Computed values

gaseous BFCl2, name: dichlorofluoroborane / ωB97M-V//ωB97X-D3(BJ) (remark: not checked against measurements) / adiabatic electron affinity: 0.08 eV / anion vertical detachment energy: 1.59 eV